Al3Sc (Pm-3m, #221), He_i, energetically preferred site, He with 6 neighboring Al
functional: r2SCAN
remark: rough, from a coarse k-mesh
V_rel: 9.8 Å³